First-principles data

compound	symmetry	case	functional	remark	result
strontium ytterbium hafnium oxide SrYbHf2O6	Pmn21	-	DFT (r2SCAN)	-	E_f -3.62 eV/atom
nickel platinum sulfide NiPtS2	P42/m	(120) face, non-spin-polarized	DFT (r2SCAN)	perhaps lowered by a distortion	surface formation energy 0.92 J m⁻²
beryllium tin oxide BeSnO3	Cmcm	-	DFT (r2SCAN)	-	E_f -2.15 eV/atom
In2SbTe	P4/mmm	-	Meep, on r2SCAN+rVV10	-	dense L/S contrast of the mask 93.3 %; mask-induced best-focus difference between two pitches 12.3 nm